First-principles data

Crystal & Space group & System & Functional & Remark & Result \\
\hline
β-Si3N4(10-10) with 4.5 NH2 and 4.5 NH per nm² & - & band of the umbrella of CH3 bonded to Si (3 modes per cell) at the reacting site after the step N-H* + SiMe3(NMe2) → N-SiMe3* + HNMe2, 1.3 nm² cell & r²SCAN+rVV10 & such values missed their lab check in r2SCAN+rVV10; the product may have lower forms & lower end of the band's harmonic frequency range 1255 1/cm; max. harmonic freq. in the band 1273 1/cm; ω_harm for an E-field along the surface normal 1272 1/cm; ω_harm (E ∥ surface) 1263 1/cm \\
amorphous multicomponent oxide with In, Ga and Zn cations in a mole ratio of 1:2:1 & - & Ga atom (bonded to 5 O; 3.90 Å from the defect) at an O vacancy (charge +2; the missing O was bonded to 1 In and 3 Ga; nearest metals In at 2.0 Å, Ga at 2.3 Å, Ga at 2.3 Å, Ga at 2.6 Å and Ga at 3.4 Å) & HSE06 on r²SCAN geometries & such values missed their lab check; a learned potential made the glass; includes a lasting rearrangement of the glass & ⁷¹Ga C_Q 12.9 MHz \\
α-cristobalite SiO2(101) with single silanols (one OH per surface Si) at 4.9 per nm² & - & reaction O-WCl4* + H2 → O-WHCl3* + HCl (co-reactant's ligand exchange; following O-H* + WCl5 → O-WCl4* + HCl; the grafted W is bonded to one O and one OH of the surface), lateral cell area of 1.63 nm² & RPBE//r²SCAN+rVV10 & r2SCAN+rVV10 missed its lab check on barriers & activation barrier relative to the adsorbed state 0.85 eV; transition state energy with respect to the isolated reactants 0.87 eV; reverse activation barrier measured from the adsorbed final state 0.19 eV; Ea,overall incl. desorption (largest energy increase from any state to a later one) 0.87 eV \\
single-layer SnS-type Si2SeTe with upper Si/Se and lower Si/Te atoms & - & homogeneous switching at fixed cell & DFT-PBEsol & not checked against measurements; the gap closes away from the polar form, so it's sensitive to the k-mesh & energy barrier for polarization reversal 43.98 meV per 4-atom cell \\
monoclinic zirconia & - & arsenic on the oxygen site, 4-fold Zr-coordinated O site, mean distance 2.21 Å, total magnetic moment 0 μB for q = +5 and 1 μB for q = +4, metastable configuration for q = +5 & HISS & it has rearranged away from the named sites; one charge is never the lowest (negative U); an unsure charge correction & configuration-coordinate difference ΔQ between the q = +5 and q = +4 equilibrium geometries 7.42 amu^½ Å; maximum atomic displacement between charge states +5 and +4 0.61 Å \\
low-density amorphous InGaZnO4 (4.75 g/cm³) containing one interstitial O2 molecule & - & averaged over sites lining the voids & DFT (r2SCAN) & a learned potential made the glass; not checked against measurements, and a related check on crystals missed & effective U parameter (correlation energy) 0.47 eV \\
clean niobium (110) surface & - & ordered monolayer of the carboxylic acid C7H6O2 (R-COOH → RCOO* + ½ H2, R = phenyl), areal density 5.21 nm⁻², 2-molecule supercell & r²SCAN+rVV10 on rev-vdW-DF2 geometries & not checked against measurements & substrate workfunction (WF) before SAM deposition 4.68 eV \\
interstitial C near the interface of amorphous Al2O3 on amorphous InGa3Zn2O8 & - & 0.8 Å into the amorphous InGa3Zn2O8 from interface 2, bonded to 1 Ga + 2 O at charge +2, bonded to 1 Ga + 1 In + 1 O at charge 0 & hybrid DFT (HSE06) & one site in one model; one charge is only metastable; the glass itself may hold the carrier; includes a wider rearrangement of the stack; this method missed its lab check & Et − Ev (+2/0), a-InGa3Zn2O8 3.52 eV; conduction band minimum of amorphous InGa3Zn2O8 minus the (+2/0) charge transition level -0.66 eV; Et − Ev (+2/0), a-Al2O3 3.14 eV; conduction band minimum of amorphous Al2O3 minus the (+2/0) charge transition level 2.29 eV \\
amorphous multicomponent oxide with In, Ga and Zn cations in a mole ratio of 4:1:1 & - & O atom (bonded to 2 In and 2 Ga; 2.88 Å from the defect) at interstitial H (charge -1; as a hydroxyl; nearest metals Zn at 2.4 Å, In at 2.7 Å, In at 3.1 Å, Ga at 3.1 Å and Ga at 3.2 Å) & HSE06 on r²SCAN geometries & such values missed their lab check; a learned potential made the glass; it may ionize in a larger cell; metals trap two of the electrons, and in HSE06 such forms are almost never as stable as charge +1; includes a lasting rearrangement of the glass & ¹⁷O quadrupolar coupling constant C_Q -3.61 MHz \\
single tungsten adatom on the (111) surface of platinum with quarter-monolayer nitrogen coverage & - & - & r²SCAN+rVV10 & this method missed its lab check on metal adatoms; the program warned about an electronic state; the added element's arrangement is assumed; one such structure, met by chance & ΔE_ads relative to the free atom, after incorporation into or rearrangement of the surface -8.013 eV \\
elementary step Mo((CH3)3CN)2(NH2)* → Mo((CH3)3CN)2* + NH2* on the Mo/N-terminated β-Mo2N(001) surface & - & - & optB88-vdW//rev-vdW-DF2 & the same calculation in rev-vdW-DF2 missed its lab check; the program warned about an electronic state & reaction barrier measured from the adsorbed reactant 0.55 eV \\
aqueous reaction in which a water molecule cleaves the B-O bond of B(OH)2-OSi(OH)3 (model cluster for borosilicate glass) & - & extra explicit H2O: 2, medium: pure water, mechanism: associative & LC-ωPBE-D3(BJ)/SMD//B3LYP-D4 & this method missed its lab check; in ωB97M-V/SMD it lies below a neighboring minimum, so is no barrier from that side & Gibbs free energy change at 25 °C from the isolated reactants to the third transition state (transfer of hydrogen) 59.7 kJ mol⁻¹; ΔG(TS4) vs. separated reactants (B-O breaks, H transfer, 25 °C) 60.6 kJ mol⁻¹ \\
Si(OSiH3)2(OH)-CH3 Si-C bond oxidation by H2O2/F⁻(aq), cluster model of low-k organosilicate glass & - & microsolvated by 3 additional waters, 1 M etchant with its components preassociated, oxidation via a stepwise route & ωB97M-V/SMD//B3LYP-D4 & this method missed its lab check; probably too high, as this functional overestimates saddles with a long O-O bond & Gibbs energy of activation at 25 °C taken as the largest increase from the reactants or any preceding minimum 162.5 kJ mol⁻¹; log10 of the pseudo-first-order Eyring rate constant per bond in s⁻¹ at 25 °C and 1 mol/L preassociated etchant -15.7 \\
dimer-reconstructed Si(100)-(2×1) surface with each dimer atom capped by one I & - & etch step (*Si)2(*SiI)SiI → the surface without it + SiI2(g) (SiI2 leaving, with its neighbour's I), A = 1.18 nm² per surface cell & RPBE//r²SCAN+rVV10 & r2SCAN+rVV10 missed its lab check on barriers; for the first to leave a perfect terrace; includes the strain of a crowded layer; the product is barely a minimum; the saddle may be that of another motion & reverse reaction barrier with the products still adsorbed 0.02 eV \\
amorphous multicomponent oxide with In, Ga and Zn cations in a mole ratio of 10:1:1 & - & O atom (bonded to 3 In; 3.14 Å from the defect) at an O vacancy holding two H (charge +2; as one H on metal and a hydroxyl; the missing O was bonded to 2 Ga and 1 Zn; nearest metals Ga at 1.8 Å, Zn at 1.9 Å, Ga at 2.8 Å, Ga at 3.2 Å and In at 3.5 Å) & DFT (r2SCAN) & not checked against measurements; a learned potential made the glass; without the cell's charged background, about 0.2 eV higher per unit of positive charge; with the core hole its sign may differ & O 1s binding energy shift without final-state effects, relative to the O average in the defect-free film -0.41 eV; defect-induced initial-state shift in the O 1s binding energy of the same atom 0.18 eV \\
amorphous Ga-Zn oxide (Ga:Zn = 1:2) & - & O atom (bonded to 1 Ga and 2 Zn at 1.86 to 1.94 Å), defect-free, quenched sample 7 & r²SCAN with semicore states & such values missed their lab check; a learned potential made the glass & ¹⁷O quadrupolar coupling constant C_Q 4.98 MHz \\
Ir(Me-amd)(CO)2 adsorbed on Ir(111) precovered with 23.0 B per nm² & - & 1.61 nm² cell, Me-amd: N,N'-dimethylacetamidinate & rev-vdW-DF2 & the layer has a lower arrangement that the search missed; the search may have missed a lower arrangement of the layer & net atoms-in-molecules (AIM) charge of the adsorbate -0.28 e; work function change upon adsorption, ΔΦ -0.79 eV; highest adsorbate normal-mode frequency (harmonic approximation) 3075 1/cm \\
gaseous SnF3(OH) & - & name: trifluoro(hydroxo)tin & G0W0@ωB97X-D3(BJ)//ωB97X-D3(BJ) & - & electron binding energy of occupied level 1, numbered downward from the highest with degenerate levels taken together 13.5 eV \\
molybdenum disilicide & No. 180 & C40, tension ∥ [2-1-10], all other σij = 0 & DFT (r2SCAN) & treated as a metal, though r2SCAN gives it a small gap & true axial stress σt under 15% tensile strain 31.5 GPa; true axial stress σt under 17.5% tensile strain 32.0 GPa; true axial stress σt under 20% tensile strain 31.6 GPa; true axial stress σt under 22.5% tensile strain 30.2 GPa \\
V_N near the Al2O3/Al0.25Ga0.75N(0001) interface & - & Ga-face (0001) Al0.25Ga0.75N/Al2O3 interface 1, 1.5 Å on the Al0.25Ga0.75N side, bonded to 1 Al + 3 Ga & TASK & one site in one model; the defect moves or rebonds away from this site; a lower state of another sort isn't counted; not converged with the cell's size; the same calculation in HSE06 missed its lab check & effective correlation energy U_eff at charge state +2 -0.03 eV \\
rock-salt zirconium nitride & No. 225 & beryllium on the zirconium site & DFT (r2SCAN) & not checked against measurements & minimum principal component of the elastic dipole tensor (positive = expansive) -8.5 eV; median of the three elastic dipole tensor eigenvalues (positive when the crystal tends to expand) -8.5 eV; largest eigenvalue of the defect force-dipole tensor (positive when the defect expands the lattice) -1.9 eV \\
Ga3-coordinated Se that takes the place of an N dangling-bond atom near the interface of SiO2 deposited on polar-face Al0.25Ga0.75N & - & SiO2/Al0.25Ga0.75N interface 2, nitrogen-polar (000-1) orientation of the Al0.25Ga0.75N, 1.1 Å into the Al0.25Ga0.75N & TASK & one site in one model; the defect moves or rebonds away from this site; the same calculation in HSE06 missed its lab check & (+2/0) charge transition level above the VBM of Al0.25Ga0.75N 0.65 eV \\
bare TiN(100) surface & - & Cl atom (bonded to Si, and to Ti of the surface; Cl-Si 2.17 Å, Cl-surface Ti 2.71 Å) of intact adsorbed SiMeCl3, coverage = 0.86/nm2 & PBEsol ΔSCF on r²SCAN+rVV10 geometries & not checked against measurements; at best metastable, as a reacted form is lower & core-level Cl 2p3/2 binding-energy shift (relative to Cl bonded to Si in gaseous SiMeCl3, after adding the adsorbate-free surface's work function) -3.34 eV \\
amorphous multicomponent oxide with In, Ga and Zn cations in a mole ratio of 1:1:4 & - & Zn atom (bonded to 4 O; 3.49 Å from the defect) at an O vacancy with one H 4.2 Å away (charge -1; as H on metal; the missing O was bonded to 1 In and 3 Zn; the metals nearest to the vacant site are Ga at 1.5 Å, In at 1.8 Å, Zn at 2.5 Å, Zn at 2.6 Å and Zn at 3.3 Å) & DFT (r2SCAN) & such values missed their lab check; a learned potential made the glass; metals trap two of the electrons, and in HSE06 such forms are almost never as stable as charge +1 & ⁶⁷Zn quadrupolar coupling constant C_Q 13.8 MHz; EFG asymmetry parameter η 0.40 \\
zircon-type hafnium silicate & - & defect pair of boron on the silicon site and an oxygen vacancy, charge 0, spin 1/2, about Cs symmetry, nucleus: Hf with 7 O at 2.10 to 2.29 Å, 3.61 Å from the atom with the most spin & DD-PBE0 on HSE06 geometries & hardly checked against measurements for such a metal; the orbital term is left out, and may be large; the isotropic part lacks core polarization & isotropic component of the ¹⁷⁷Hf hyperfine tensor 70.1 MHz; ¹⁷⁷Hf anisotropic hyperfine parameter b (A∥ = a + 2b) 9.17 MHz \\
hydroxylated α-Al2O3(1-102) slab bearing 4.1 terminal and 4.1 bridged OH per square nanometer of surface & - & those unreacted O-H bonds that were held in place (6 per cell) around the step O-H* + SiMe3(NMe2) → O-SiMe3* + HNMe2, A_cell = 1.2 nm² & finite-field PBEsol & not checked against measurements; the product may have lower forms; each bond is taken as a local mode & total IR intensity of their stretching modes after the reaction step (electric field normal to the surface) 340 km/mol \\
hydrogenated amorphous silicon carbide (SiC:H) with 42% H (modelled as Si40C44H60) & - & reaction Si-C + HCl → Si-Cl + H-C of one molecule with one Si-C bond, at one 1.88 Å bond picked for a low transition state, with the attacked Si bonded to 3 C and 1 Si, and the leaving C to 2 H and 2 Si at angles of 111°, 111° and 112° to the bond & r²SCAN+rVV10 & not checked against measurements; the glass is a bond-switching model & reactant complex energy with respect to the isolated molecule and the empty glass -0.34 eV \\
amorphous multicomponent oxide with In, Ga and Zn cations in a mole ratio of 1:4:1 & - & O atom (bonded to 2 Ga and 1 Zn; 3.82 Å from the defect) at an O vacancy (charge +2; the missing O was bonded to 2 Ga and 1 Zn; nearest metals Ga at 2.1 Å, Ga at 2.4 Å, Ga at 2.8 Å, Ga at 3.0 Å and Zn at 3.2 Å) & DFT (r2SCAN) & such values missed their lab check; a learned potential made the glass & ¹⁷O quadrupolar coupling constant C_Q 4.73 MHz; EFG asymmetry parameter η 0.47 \\
amorphous Ga-Zn oxide (Ga:Zn = 1:5) & - & O atom (neighbours Zn at 1.89 Å (which has 4 O), Ga at 1.90 Å (5 O), Zn at 1.94 Å (4 O); 3.5 Å from the defect) at an O vacancy (charge 0; the missing O was bonded to 1 Ga and 3 Zn; nearest metals Zn at 1.6 Å, Ga at 1.6 Å, Zn at 2.4 Å, Zn at 2.4 Å and Ga at 3.2 Å) & DFT (r2SCAN) & not checked against measurements; a learned potential made the glass; with the core hole its sign may differ & O 1s binding energy shift without final-state effects, relative to the O average in the defect-free film -0.51 eV; defect-induced initial-state shift in the O 1s binding energy of the same atom -0.43 eV \\
the reaction Zr(CH3)2(Cp)* → Zr(CH3)2* + (Cp)* on Al-terminated D023-ZrAl3(110) & - & - & harmonic transition-state theory on rev-vdW-DF2 & this method missed its lab check on barriers; a much lower path may exist; DFT didn't follow the whole path & log10 k_fwd (s⁻¹) at 200 °C -6.5; log10 k_fwd (s⁻¹) at 300 °C -2.9; log10 k_fwd (s⁻¹) at 400 °C -0.4; log₁₀(k_−1/s⁻¹), reverse step, per site with θ = 1 for each reacting adsorbate, T = 300 °C 1.9 \\
solid Ca(C13H25N2)2 (C13H25N2 has SMILES CC(=CC(C)=NC(C)(C)C)[N-]C(C)(C)C) & - & molecular solid in P21/c, primitive cell of 4 formula units, assumed to pack like the corresponding strontium compound & r²SCAN-D4//rev-vdW-DF2 & the same calculation in rev-vdW-DF2 missed its lab check on differences between like compounds & static energy of sublimation ΔE_sub, phonons and molecular vibrations excluded 127.3 kJ mol⁻¹; subl. enthalpy (298 K, ΔE_static − 2RT approximation) 122.3 kJ mol⁻¹; D4 dispersion contribution to the static sublimation energy 95.4 kJ mol⁻¹ \\
Pt_3 cluster on the clean NiAl(110) surface & - & lowest-energy isomer identified, without surface reaction & RPBE & the same calculation in r2SCAN+rVV10 missed its lab check & −E_form per atom of the adsorbed cluster, relative to isolated adatoms (positive = stable) 0.10 eV; single-atom removal energy, referenced to an isolated adatom on the surface 0.14 eV; energy per atom above the bulk-metal reference 0.00 eV; per-atom atomisation energy of the adsorbed cluster into gas-phase atoms, leaving the clean slab 4.83 eV \\